Simulation summary

ScAl3N4 (space group Amm2), +2% biaxial strain in the (010) plane / GW (G₀W₀@HSE06) / calculated Eg: 4.47 eV
cubic MoW₂Ta (space group F4̄3m) / LAK / cell volume per atom: 16.7 Å3/atom
ZnSnO3 (space group C2/m) / DFT-PBEsol / minimum optical phonon frequency ω_min at the Γ point (imaginary modes negative): 72.66 cm⁻¹
monoclinic PbCa₂Cl₆ (space group C2/m) / r²SCAN+rVV10 (remark: without LO-TO splitting) / highest Γ-point phonon frequency: 234 cm⁻¹
SrFeRhP2 (space group I-4m2) / optB88-vdW (remark: without LO-TO splitting) / highest Γ-point phonon frequency: 377 cm⁻¹
rhombohedral Cd₃MgTe₄ (space group R3m) / revTPSS (remark: doubtful: it includes the strain energy of another functional's geometry) / E_form: -0.49 eV atom⁻¹
SrZrPd2 (space group P4/mmm) / AM05 / minimum optical phonon frequency ω_min at the Γ point (imaginary modes negative): 66.57 cm⁻¹
monoclinic Ni₅Ta (space group C2/m) / DFT-PBEsol (remark: without LO-TO splitting) / highest Γ-point phonon frequency: 268 cm⁻¹